First-principles data

orthorhombic NbTi₃C₄ (Cmmm) | r2SCAN | electron-phonon resistivity at 300 K: 16 μΩ-cm
hexagonal Ru₄RhAl (P6̄m2) | PBEsol | electron-phonon resistivity at 300 K: 23 μΩ-cm
tetragonal YScCu (I4mm) | r2SCAN | electron-phonon resistivity at 300 K: 115 μΩ-cm
body-centered cubic W, ε_[111] = +1%, uniaxial | r2SCAN | electron-phonon resistivity at 300 K: 5 μΩ-cm; vs expt.: unstrained W (bcc, Im-3m): resistivity 5.3 μΩ cm (296 K)